[HSE06] hafnium silicate (HfSiO4) [I41/amd], nearest-neighbor Ti_Hf–Va_Si pair, ground-state configuration in each charge state (remark: the supercell may bias an open shell's anisotropy; not checked against measurements): CTL (-1/-3) referenced to the valence band edge, cell volume changed hydrostatically by -1.5% = 2.955 eV, CTL (-1/-3) referenced to the valence band edge, cell volume changed hydrostatically by +1.5% = 2.861 eV, defect level E(-1/-3) − Ev, (001) biaxial strain of -2% = 2.986 eV, defect level E(-1/-3) − Ev, (001) biaxial strain of +2% = 2.850 eV, ε(-1/-3) − E_VBM for the lowest-energy orientation under [100] uniaxial stress at -1% strain = 2.935 eV, ε(-1/-3) − E_VBM for the lowest-energy orientation under [100] uniaxial stress at +1% strain = 2.907 eV